We ran r2SCAN on RbCu2H3 (Cmcm) and found that its calculated direct gap E_g^dir is 2.03 eV.